Simulation summary

Task: estimate the r2SCAN+rVV10 result for Li2V5F12 (R-3) (remark: the magnetic order is undecided).
Answer: largest atom-resolved magnetic moment 2.22 μB and FM stabilisation energy against the most favourable competing order -174 meV per magnetic atom

Task: estimate the GGA-PBE result for orthorhombic MnS3 (Pnma).
Answer: largest atom-resolved magnetic moment 1.17 μB, Js 0.18 T, abs((N_↑ − N_↓)/(N_↑ + N_↓)) at EF 32 % and FM stabilisation energy against the most favourable competing order 18 meV per magnetic atom

Task: estimate the r²SCAN result for tetragonal MnBaS4 (I-42d).
Answer: largest atom-resolved magnetic moment 4.01 μB, Js 0.00 T and FM stabilisation energy against the most favourable competing order -44 meV per magnetic atom

Q: What does GGA-PBE give for Gd2O3 (Pnma)?
A: The largest atom-resolved magnetic moment is 6.77 μB, the Js is 0.00 T and the FM stabilisation energy against the most favourable competing order is -8 meV per magnetic atom.